DFT results

1. Cs7Tl6In5 (R3c): r2SCAN+rVV10 magnetization M 0.00 μ_B/atom
2. tetragonal CsAu₉Ga₁₆ (P4/mmm, No. 123): r2SCAN+rVV10 magnetization M 0.00 μ_B/atom
3. monoclinic Pt₂GaAsS₂ (P2₁, No. 4): HSE magnetization M 0.00 μ_B/atom
4. trigonal ZrNbS₄ (P3̄m1, No. 164): r2SCAN+rVV10 (remark: the magnetic order is undecided) magnetization M 0.10 μ_B/atom
5. hexagonal Mg₁₃Se₇S₆ (P6₃, No. 173): r²SCAN magnetization M 0.00 μ_B/atom
6. tetragonal KZnBiSb (I4/mmm, No. 139): r²SCAN magnetization M 0.00 μ_B/atom
7. tetragonal ordered Mg₀.₅Cd₀.₅I₂ (I4̄, No. 82): r²SCAN magnetization M 0.00 μ_B/atom
8. rhombohedral ordered Mg₀.₂₅Zn₀.₇₅Au (R3̄m, No. 166): r²SCAN magnetization M 0.00 μ_B/atom
9. orthorhombic BaAg₈ (Imm2, No. 44): GGA-PBEsol magnetization M 0.00 μ_B/atom
10. Cs2La2(SeO3)(TeO3)I4 (Pm): HSE magnetization M 0.00 μ_B/atom
11. orthorhombic SrMn₂O₃ (Immm, No. 71): r2SCAN+U magnetization M 0.00 μ_B/atom
12. monoclinic Ni₅O₇ (C2/m, No. 12): r2SCAN+U magnetization M 0.00 μ_B/atom
13. tetragonal KNaCuAsO₄ (I4̄, No. 82): r2SCAN+rVV10 magnetization M 0.00 μ_B/atom
14. tetragonal NaTe₂ (I4/mmm, No. 139): r2SCAN+rVV10 magnetization M 0.00 μ_B/atom
15. Zr7N6H2 (R-3m): r²SCAN magnetization M 0.00 μ_B/atom
16. orthorhombic ScAsO₄ (Cmmm, No. 65): r²SCAN magnetization M 0.00 μ_B/atom
17. orthorhombic La₄Al₄Ge₆Si₁₂O₁₃ (Immm, No. 71): r²SCAN magnetization M 0.00 μ_B/atom
18. cubic Ca₂Pd₆H (Fm3̄m, No. 225): r²SCAN magnetization M 0.00 μ_B/atom
19. rhombohedral Sc₂B₂N (R3̄m, No. 166): r²SCAN magnetization M 0.00 μ_B/atom
20. YB3O6 (Pbcn): HSE magnetization M 0.00 μ_B/atom
21. orthorhombic Li₆MoNiAs₄ (I222, No. 23): r2SCAN+rVV10 magnetization M 0.00 μ_B/atom
22. delafossite AgScO₂: r²SCAN magnetization M 0.00 μ_B/atom
23. trigonal Sn₃W₄S₁₁ (P3, No. 143): r2SCAN+rVV10 magnetization M 0.00 μ_B/atom
24. tetragonal Sn(O₂)₂ (I4₁/amd, No. 141): r2SCAN+rVV10 magnetization M 0.00 μ_B/atom